compound; space group; functional; distance to the next valence band [eV]
monoclinic PaLiSeS2; No. 11; DFT-r2SCAN; 0.80